Task: estimate the r2SCAN result for W6AlSi (Pm-3, #200).
Answer: unscreened Drude ħω_p 5.42 eV, ħω of the lowest plasmon 22.71 eV, solar absorptance α_s (opaque) 41 %, visible transmittance T_vis at a film thickness of 10 nm 14 % and average interband ε₂ between 800 and 2500 nm 32

Q: What does r2SCAN give for Zr6NbBi2 (P-62m, #189)?
A: The unscreened Drude ħω_p is 2.12 eV, the minimum unscreened plasma energy over polarizations is 2.06 eV, the ħω of the lowest plasmon is 16.74 eV, the Q_LSP (−ε′/ε″) at 633 nm is 0.06, the solar absorptance α_s (opaque) is 42 % and the visible transmittance T_vis at a film thickness of 10 nm is 22 %.

Q: What does r2SCAN give for Pt2Zn4GaAl (P-6m2, #187)?
A: The unscreened Drude ħω_p is 6.29 eV, the minimum unscreened plasma energy over polarizations is 4.26 eV, the ħω of the lowest plasmon is 15.28 eV, the solar absorptance α_s (opaque) is 41 %, the visible transmittance T_vis at a film thickness of 10 nm is 29 % and the hyperbolic bandwidth is 0.18 eV.

Q: What does r2SCAN give for La2Ni4As3P (P-4m2, #115)?
A: The unscreened Drude ħω_p is 3.68 eV, the minimum unscreened plasma energy over polarizations is 2.78 eV, the ħω of the lowest plasmon is 16.15 eV, the solar absorptance α_s (opaque) is 48 %, the visible transmittance T_vis at a film thickness of 10 nm is 31 % and the hyperbolic bandwidth is 0.00 eV.

Q: What does r2SCAN give for MgRuIr2Ga4 (R-3m)?
A: The unscreened Drude ħω_p is 4.77 eV, the minimum unscreened plasma energy over polarizations is 3.01 eV, the ħω of the lowest plasmon is 19.44 eV, the Q_LSP (−ε′/ε″) at 633 nm is 0.07, the solar absorptance α_s (opaque) is 45 % and the visible transmittance T_vis at a film thickness of 10 nm is 25 %.

Q: What does r²SCAN+rVV10 give for BaAg2ScSe4 (I222, #23)?
A: The unscreened Drude ħω_p is 2.14 eV, the minimum unscreened plasma energy over polarizations is 1.95 eV, the ħω of the lowest plasmon is 11.21 eV, the solar absorptance α_s (opaque) is 76 %, the visible transmittance T_vis at a film thickness of 10 nm is 81 % and the hyperbolic bandwidth is 0.00 eV.

Q: What does r2SCAN give for LaRhGeO (P4/nmm, #129)?
A: The unscreened Drude ħω_p is 2.63 eV, the minimum unscreened plasma energy over polarizations is 1.00 eV, the ħω of the lowest plasmon is 0.72 eV, the optical transparency window width ΔE above the plasmon is 0.11 eV, the solar absorptance α_s (opaque) is 58 % and the visible transmittance T_vis at a film thickness of 10 nm is 29 %.

Q: What does r2SCAN give for Nd2Zn5Pb (Cmcm, #63)?
A: The unscreened Drude ħω_p is 2.96 eV, the minimum unscreened plasma energy over polarizations is 1.85 eV, the ħω of the lowest plasmon is 13.23 eV, the solar absorptance α_s (opaque) is 43 %, the visible transmittance T_vis at a film thickness of 10 nm is 23 % and the hyperbolic bandwidth is 0.00 eV.

Task: estimate the r2SCAN result for Zr10GeSb6 (P-31m, #162).
Answer: unscreened Drude ħω_p 2.32 eV, minimum unscreened plasma energy over polarizations 1.96 eV, ħω of the lowest plasmon 17.42 eV, Q_LSP (−ε′/ε″) at 633 nm 0.01, solar absorptance α_s (opaque) 45 % and visible transmittance T_vis at a film thickness of 10 nm 28 %

Task: estimate the r2SCAN result for MgHfNiPt (F-43m, #216).
Answer: unscreened Drude ħω_p 4.09 eV, minimum unscreened plasma energy over polarizations 3.98 eV, ħω of the lowest plasmon 14.08 eV, Q_LSP (−ε′/ε″) at 633 nm 0.22, solar absorptance α_s (opaque) 39 % and visible transmittance T_vis at a film thickness of 10 nm 44 %

Task: estimate the r2SCAN result for Ta2Nb5Au (I4/mmm).
Answer: unscreened Drude ħω_p 5.49 eV, minimum unscreened plasma energy over polarizations 5.37 eV, ħω of the lowest plasmon 13.53 eV, Q_LSP (−ε′/ε″) at 633 nm 0.41, solar absorptance α_s (opaque) 31 % and visible transmittance T_vis at a film thickness of 10 nm 20 %

Task: estimate the r2SCAN result for Ca2PtGe2Si (Fmmm).
Answer: unscreened Drude ħω_p 3.27 eV, minimum unscreened plasma energy over polarizations 2.39 eV, ħω of the lowest plasmon 14.63 eV, solar absorptance α_s (opaque) 56 %, visible transmittance T_vis at a film thickness of 10 nm 28 % and hyperbolic bandwidth 0.00 eV

Q: What does r2SCAN give for Ru2ZrGa (P4/mmm, #123)?
A: The unscreened Drude ħω_p is 5.08 eV, the minimum unscreened plasma energy over polarizations is 4.55 eV, the ħω of the lowest plasmon is 16.18 eV, the solar absorptance α_s (opaque) is 49 %, the visible transmittance T_vis at a film thickness of 10 nm is 24 % and the hyperbolic bandwidth is 0.00 eV.

Q: What does r2SCAN give for CrZnAl2 (I-4m2, #119)?
A: The unscreened Drude ħω_p is 4.89 eV, the minimum unscreened plasma energy over polarizations is 3.29 eV, the ħω of the lowest plasmon is 16.17 eV, the solar absorptance α_s (opaque) is 40 %, the visible transmittance T_vis at a film thickness of 10 nm is 21 % and the hyperbolic bandwidth is 0.00 eV.

Q: What does r2SCAN give for Zr5InSb2 (I4/mcm, #140)?
A: The unscreened Drude ħω_p is 2.64 eV, the minimum unscreened plasma energy over polarizations is 1.71 eV, the ħω of the lowest plasmon is 16.61 eV, the Q_LSP (−ε′/ε″) at 633 nm is 0.01, the solar absorptance α_s (opaque) is 47 % and the visible transmittance T_vis at a film thickness of 10 nm is 31 %.

Q: What does r2SCAN give for MgNbFe4 (F-43m, #216)?
A: The unscreened Drude ħω_p is 3.04 eV, the ħω of the lowest plasmon is 16.72 eV, the solar absorptance α_s (opaque) is 40 %, the visible transmittance T_vis at a film thickness of 10 nm is 19 % and the average interband ε₂ between 800 and 2500 nm is 50.

Task: estimate the r2SCAN result for Pd2Zn3 (R-3m, #166).
Answer: unscreened Drude ħω_p 6.58 eV, minimum unscreened plasma energy over polarizations 4.91 eV, ħω of the lowest plasmon 12.91 eV, Q_LSP (−ε′/ε″) at 633 nm 0.77, solar absorptance α_s (opaque) 32 % and visible transmittance T_vis at a film thickness of 10 nm 34 %

Q: What does r2SCAN give for BaLaPd2Sn4 (Amm2)?
A: The unscreened Drude ħω_p is 4.27 eV, the minimum unscreened plasma energy over polarizations is 2.97 eV, the ħω of the lowest plasmon is 11.67 eV, the solar absorptance α_s (opaque) is 47 %, the visible transmittance T_vis at a film thickness of 10 nm is 31 % and the hyperbolic bandwidth is 0.00 eV.

Q: What does r2SCAN give for HfFe4B (P6/mmm)?
A: The unscreened Drude ħω_p is 3.81 eV, the minimum unscreened plasma energy over polarizations is 3.49 eV, the ħω of the lowest plasmon is 17.55 eV, the Q_LSP (−ε′/ε″) at 633 nm is 0.02, the solar absorptance α_s (opaque) is 39 % and the visible transmittance T_vis at a film thickness of 10 nm is 20 %.

Task: estimate the r2SCAN result for Sr3Pd4As4 (Immm, #71).
Answer: unscreened Drude ħω_p 3.43 eV, minimum unscreened plasma energy over polarizations 2.85 eV, ħω of the lowest plasmon 13.68 eV, solar absorptance α_s (opaque) 53 %, visible transmittance T_vis at a film thickness of 10 nm 51 % and hyperbolic bandwidth 0.07 eV

Q: What does r2SCAN give for Sr3In8Ga3 (Immm, #71)?
A: The unscreened Drude ħω_p is 4.35 eV, the minimum unscreened plasma energy over polarizations is 4.17 eV, the ħω of the lowest plasmon is 11.35 eV, the Q_LSP (−ε′/ε″) at 633 nm is 0.23, the solar absorptance α_s (opaque) is 31 % and the visible transmittance T_vis at a film thickness of 10 nm is 16 %.

Task: estimate the r²SCAN+rVV10 result for Y5Sb4Se (I4/mmm).
Answer: unscreened Drude ħω_p 3.10 eV, minimum unscreened plasma energy over polarizations 2.91 eV, ħω of the lowest plasmon 15.14 eV, solar absorptance α_s (opaque) 63 %, visible transmittance T_vis at a film thickness of 10 nm 37 % and hyperbolic bandwidth 0.00 eV

Task: estimate the r2SCAN result for TiNi2Cu2 (Immm, #71).
Answer: unscreened Drude ħω_p 4.28 eV, minimum unscreened plasma energy over polarizations 3.70 eV, ħω of the lowest plasmon 13.40 eV, solar absorptance α_s (opaque) 41 %, visible transmittance T_vis at a film thickness of 10 nm 18 % and hyperbolic bandwidth 0.00 eV

Task: estimate the r2SCAN result for Ca2IrSi2 (P4/mbm).
Answer: unscreened Drude ħω_p 3.02 eV, minimum unscreened plasma energy over polarizations 2.01 eV, ħω of the lowest plasmon 15.05 eV, solar absorptance α_s (opaque) 56 %, visible transmittance T_vis at a film thickness of 10 nm 33 % and hyperbolic bandwidth 0.00 eV